monoclinic Y₆AsBi₃Sb₂ (space group C2) | DFT-HSE06 (remark: doubtful: it includes the strain energy of another functional's geometry) | formation energy: -1.3 eV atom⁻¹
tetragonal Au₂In (space group I4/mcm) | DFT-r2SCAN | formation energy: -0.2 eV atom⁻¹